Computed values

the reaction CHCHCCO* → CHCHC* + CO* on Rh(100) by rev-vdW-DF2 (remark: not checked against measurements) → reaction energy (each species adsorbed separately) -0.53 eV
the reaction NH3* + O* → NH2* + OH* on Al-terminated NiAl(100) by rev-vdW-DF2 (remark: not checked against measurements) → reaction energy (each species adsorbed separately) -0.55 eV
the reaction Ir(hfac)(CO)* → Ir(hfac)* + CO* on Ir(100), hfac: hexafluoroacetylacetonate by r2SCAN+rVV10//rev-vdW-DF2 (remark: this method puts whole depositions too far uphill; a bond is so stretched that an adsorbate may be little more than its pieces) → reaction energy (each species adsorbed separately) -0.07 eV
vitreous Hf2Si2O5N2, reaction Si-N + H2 → Si-H + H-N of one molecule with one Si-N bond, at one 1.68 Å bond picked for a low transition state, with the attacked Si bonded to 2 O and 2 N, and the leaving N to 2 Si and 1 Hf at angles of 121° and 128° to the bond by PBE0-D3(BJ) on r2SCAN+rVV10 geometries (remark: the same calculation in r2SCAN+rVV10 missed its lab check on reaction energies; a learned potential made the glass; other bonds change too; the search is unsure in glasses with a metal; the attacked bond doesn't fully break) → reaction energy (from the free gas and the empty glass, negative if favourable) 0.24 eV